We ran r2SCAN on r2SCAN+rVV10 geometries on intact adsorbed HF on a-SiO<sub>2</sub> with OH coverage of 4.1 nm⁻² (coverage 0.69 per nm²) (remark: one small patch, and a learned potential made the glass; the surface is metastable, as it has a lower form) and found that its shift of the vacuum level by the adsorbate (relative to the adsorbate-free surface) is 0.10 eV.
When intact adsorbed aniline on bare monoclinic HfO2(001) (coverage 0.95 per nm²) is calculated with r2SCAN on r2SCAN+rVV10 geometries (remark: the surface is metastable, as it has a lower form), the shift of the vacuum level by the adsorbate (relative to the adsorbate-free surface) is -0.80 eV.